DFT-r2SCAN gives Al on the Rh site at the coincidence interface between RhAl(110) and O-terminated α-quartz SiO₂(0001) (substituting on the most compressed Rh site, one antisite atom per 1.25 nm², matched at 10:6 surface cells, rotated by 0°, SiO2 strained by 0.9% and -1.1%) (remark: not checked against measurements; an idealized interface, with no sites tried inside the SiO2; the partner has distorted) a segregation energy relative to a substitutional site in bulk RhAl (negative = favorable segregation) of -1.25 eV.
DFT-r2SCAN gives the Σ3 (112)[11̄0] symmetric tilt CSL boundary in CsCl-type RhAl with Rh substituted by Si (substitutional at a Rh site 1.4 Å from the GB plane, one solute per 0.87 nm²) (remark: not checked against measurements) a segregation energy relative to a substitutional site in bulk RhAl (negative = favorable segregation) of -1.33 eV.